crystal	symmetry	system	theory	result	experiment
Ni3Sn4	C2/m	-0.5% biaxial strain in the (001) plane	AM05	theoretical VBM–CBM gap 0.00 eV	unstrained Ni3Sn4 (C2/m): band gap 0 eV (metallic, no gap)
Ba2O6SnTi	#25	pressure: 9 GPa	PET-MAD-S 1.6+D3(BJ) (machine-learned potential)	atomic volume 12.7 Å³ per atom	-
SrCaDySbO6	F-43m	-	GGA-PBE	atomic volume 14.6 Å³ per atom	-
W3Zr4MoSi8	Pm	-	MACE-MPA-0 (machine-learned potential)	atomic volume 15.9 Å³ per atom	-